Computed values

orthorhombic ordered CsLi₂P₀.₅Sb₀.₅ (space group Pmm2) by PBEsol+D3(BJ)+SOC -> bulk modulus B 22 GPa
orthorhombic ordered ZnS₀.₄Te₀.₆ (space group Imm2) by PET-OMat-S+D3(BJ) (machine-learned potential) -> bulk modulus B 57 GPa
Zr2Pd2AlSb (space group I-42d) by PET-OMat-S (machine-learned potential) -> bulk modulus B 117 GPa
monoclinic ZnHg₂TeSSe (space group P2₁) by PET-MAD-S 1.6 (machine-learned potential) -> bulk modulus B 50 GPa
tetragonal intermetallic ZrZnAg₂ (space group I-4m2) by PET-OMAD-S (machine-learned potential) -> bulk modulus B 115 GPa
tetragonal ordered Hf₀.₂₅Ti₀.₇₅Zn (space group I4/mmm) by PBEsol -> bulk modulus B 121 GPa
BeZn2SeTe2 (space group P3m1) by PET-OMat-S+D3(BJ) (machine-learned potential) -> bulk modulus B 57 GPa
orthorhombic ordered KLiTe₀.₅Se₀.₅ (space group Pmc2₁) by PBEsol -> bulk modulus B 23 GPa
rhombohedral lanthanum lead tin oxide La₂PbSnO₆ (space group R-3) by r²SCAN -> bulk modulus B 98 GPa
tetragonal tin lead silicide Sn₂PbSi₅ (space group P-42m) by SevenNet-0 (machine-learned potential) -> bulk modulus B 57 GPa
orthorhombic Ba₄Ir₂Pt₂C₃N (space group Fmmm) by PET-OMat-S (machine-learned potential) -> bulk modulus B 87 GPa
orthorhombic intermetallic HfCuPtPd (space group Pmmm) by SevenNet-l3i5 (machine-learned potential) -> bulk modulus B 183 GPa